monoclinic Th2CBr3 (C2/m) by r2SCAN+rVV10 => energy above the convex hull 4 meV/atom, cohesion energy 5.67 eV/atom, ρ 7.00 g/cc, ΔEf with SOC -1.518 eV/atom
trigonal Ra3Fe3TaSi2O14 (P321) by r2SCAN+U => energy above the convex hull 0.0 meV/atom, ρ 6.23 g/cc, ΔEf with SOC -2.773 eV/atom
FeAl2Br8 (C2/m) by r2SCAN+U+rVV10 => energy above the convex hull 4 meV/atom, ρ 3.75 g/cc
orthorhombic ordered W0.0625Mo0.9375 (Cmmm) by r2SCAN => W 5d contribution to N(EF) in states per eV per W atom 0.38, Mo 4d contribution to N(EF) in states per eV per Mo atom 0.47
orthorhombic EuPtGa (Pnma) by r2SCAN => net spin moment 0.00 μ_B/atom
monoclinic Ca2Pt2InGa3 (Cm) by r2SCAN => (ρλ)_max (worst transport axis) 19.3 ×10⁻¹⁶ Ω m²
CaMnOS (P63mc) by r2SCAN shifted to the HSE06 gap => ordinary-ray index of refraction at a wavelength of 589 nm 2.26, refractive index for 589 nm light polarised parallel to the c-axis 2.12
hexagonal YPd2Al (P6_3/mmc) by r2SCAN => unscreened plasma energy of the conduction electrons 5.18 eV, minimum principal-axis bare plasma energy ħω_p,min 4.27 eV, lowest plasmon energy 13.02 eV, plasmonic quality factor −ε1/ε2 at 633 nm 0.97, solar absorptance αs (opaque) 35 %, T_vis of a 10 nm film 54 %
monoclinic Na2MnV2Se6 (C2/m) by r2SCAN => size of the Mn NMR quadrupolar coupling CQ 23.3 MHz, highest pure quadrupole resonance frequency of manganese 6.58 MHz, Vzz at the V nucleus -0.67 ×10²¹ V/m², V-site field-gradient asymmetry parameter 0.56, size of the V NMR quadrupolar coupling CQ 0.845 MHz, highest pure quadrupole resonance frequency of vanadium 0.175 MHz
apatite-type Ba2La3Si3O12F by r2SCAN => size of the La NMR quadrupolar coupling CQ 45.4 MHz, highest pure quadrupole resonance frequency of lanthanum 9.33 MHz, Vzz at the Si nucleus 0.91 ×10²¹ V/m², Si-site field-gradient asymmetry parameter 0.91, Vzz at the F nucleus -1.49 ×10²¹ V/m², F-site field-gradient asymmetry parameter 0.00
orthorhombic Co4RhIr (Immm) by r2SCAN => Drude plasma frequency 5.10 eV, root-mean-square Fermi velocity 4.89 ×10⁵ m/s, ρλ 10.2 ×10⁻¹⁶ Ω m², ħω_p,min 4.55 eV, max. plasma freq. 5.93 eV, resistivity × MFP along the best axis 8.34 ×10⁻¹⁶ Ω m²
monoclinic KYSiS4 (P2_1) by r2SCAN => Vzz at the Si nucleus -1.08 ×10²¹ V/m², Si-site field-gradient asymmetry parameter 0.58